Simulation summary

r2SCAN+rVV10 run on perovskite (SrZrO₃)_8 cell with Sc occupying 1 and Nb occupying 1 of the Zr positions, lowest-energy configuration found, zero stress, space group P-1, pseudocubic axes with a ≤ b ≤ c (remark: this method missed its lab check) finished: soft phonon frequency for polarization along a = 122 1/cm, frequency of the soft mode polarized along b = 105 1/cm, frequency of the soft mode polarized along c = 160 1/cm, soft-mode dielectric strength normalised to the sum over all polar phonons (E ∥ a) = 0.13, b-axis soft-mode contribution normalized to the b-axis ionic dielectric constant = 0.16, ratio of the soft-mode dielectric strength to the ionic permittivity along c = 0.16
HSE06 on r2SCAN geometries run on amorphous Ga-Zn oxide (Ga:Zn = 1:1), O atom (bonded to 1 Ga and 3 Zn; 2.84 Å from the defect) at interstitial H (charge -1; as a hydroxyl; nearest metals Zn at 2.4 Å, Zn at 2.5 Å, Ga at 2.6 Å, Ga at 2.7 Å and Zn at 2.7 Å) (remark: such values missed their lab check; a learned potential made the glass; metals trap two of the electrons; includes a lasting rearrangement of the glass) finished: oxygen-17 quadrupolar coupling C_Q = -2.56 MHz